With r²SCAN, we obtain for VCrSi4 (P6422, #181) a formation energy per atom of -0.35 eV atom⁻¹.
With PET-MAD, by classical dynamics, we obtain for Ba3AlSnF5 (R-3m, #166) (element: F, temperature: 800, vacancies: 0) a F diffusion activation energy E_a (defect-free crystal, universal MLIP MD) of 1.25 eV.